harmonic transition-state theory on optB88-vdW//rev-vdW-DF2 predicts that the bond scission of adsorbed SiIN(CH<sub>3</sub>)<sub>2</sub> that gives N(CH<sub>3</sub>)<sub>2</sub>* and SiI* on Si-terminated WSi<sub>2</sub>(112) with the tetragonal crystal structure (remark: the same calculation in rev-vdW-DF2 missed its lab check on barriers) has a log₁₀ of the forward rate constant k<sub>f</sub> (s⁻¹) at 200 °C of 11.8, a log₁₀ of the forward rate constant k<sub>f</sub> (s⁻¹) at 300 °C of 12.1, a log₁₀ of the forward rate constant k<sub>f</sub> (s⁻¹) at 400 °C of 12.2 and a log₁₀(k_−1/s⁻¹), reverse step, per site with θ = 1 for each reacting adsorbate, T = 300 °C of 9.6.
harmonic transition-state theory on r2SCAN+rVV10//rev-vdW-DF2 predicts that the reaction Pt(Cp)* → Pt(cyclo[CCHCHCHCH])* + H* on Si-terminated PtSi(011) (axes b < a < c) (remark: the same calculation in rev-vdW-DF2 missed its lab check on barriers; the barrier may be too low, as DFT didn't follow the whole path) has a log₁₀ of the forward rate constant k<sub>f</sub> (s⁻¹) at 200 °C of 6.0, a log₁₀ of the forward rate constant k<sub>f</sub> (s⁻¹) at 300 °C of 7.4, a log₁₀ of the forward rate constant k<sub>f</sub> (s⁻¹) at 400 °C of 8.3 and a log₁₀(k_−1/s⁻¹), reverse step, per site with θ = 1 for each reacting adsorbate, T = 300 °C of 2.9.